Calculated properties

Formula & Space group & Case & Method & Remark & Result & experiment \\
\hline
La2ScFeO6 & R-3, No. 148 & external pressure of 20 GPa & r2SCAN & - & largest spin moment on one atom 4.056 μB & - \\
CaHgGeSe3 & P-6, No. 174 & - & MACE-MPA-0 (machine-learned potential) & without LO-TO splitting & highest zone-center phonon frequency 272 cm⁻¹ & - \\
MoPd2NiGe2 & P-4m2, No. 115 & (100) biaxial strain, ε = -0.8% & PBEsol & - & mean in-plane stress, positive in tension -0.742 GPa & - \\
hexagonal diamond Si & - & uniaxial strain ε = +2.4% along [0001] & PBEsol & - & mean electron effective mass 0.27 electron masses & unstrained Si (phase not stated): electron mass 0.19 m_e (smallest effective mass) \\
LiBiO2 & R-3m, No. 166 & - & PBEsol & - & hole mass (harmonic mean over directions) 1.139 m_e; elastic constant C11 148.8 GPa; elastic constant C12 73.96 GPa; elastic constant C13 38.72 GPa; elastic constant C33 97.38 GPa & - \\
AlBN2 & P-6m2, No. 187 & - & r2SCAN & - & theoretical band gap 2.5 eV & - \\
YGe2SbTe5 & P3m1, No. 156 & external pressure of 2 GPa & rev-vdW-DF2 & - & change in volume -4.232 % & - \\
H4MnO2BrCl & Cm, No. 8 & +1.5% axial strain along [010] at fixed cross-section & PBE & - & mean distance to the nearest neighbour 1.420 Å; shortest distance from O to its first shell of neighbours 0.991 Å; longest distance from O to its first shell of neighbours 0.996 Å & - \\
CdTiCl6 & - & sheet, +2.4% biaxial strain in its plane & HSE06 & - & electron affinity 5.4 eV & - \\
InGaN2 & P3m1, No. 156 & external pressure of 9 GPa & PBEsol+D3 & without LO-TO splitting & highest zone-center phonon frequency 708 cm⁻¹ & - \\
WP & P-6m2, No. 187 & - & PBEsol & - & density 12.49 g/cm³; mean distance to the nearest neighbour 2.448 Å; lattice constant a 3.214 Å; lattice constant c 3.192 Å; mean distance from the W site to its 6 nearest neighbours 2.448 Å & WP (Pnma): density 12.4 g/cm³ \\
Ti2MoAlC2 & P63mc, No. 186 & (11-20) biaxial strain, ε = -3% & r2SCAN & - & volume 12 Å³ per atom & - \\
Ba3Ti2SnO9 & Amm2, No. 38 & uniaxial strain ε = +0.8% along [001] & PBE & - & theoretical smallest direct gap 2.508 eV & - \\
orthorhombic BaTiO3 & - & - & PBEsol & doubtful: it includes the strain energy of another functional's geometry & energy relative to the P4mm structure -0.88 meV/atom & - \\
Al3SbAs2 & P3m1, No. 156 & - & PBE & - & hole mass (harmonic mean over directions) 0.219 m_e & - \\
Pb4SSe3 & Pmmm, No. 47 & - & HSE06 & - & theoretical band gap 0.8 eV & - \\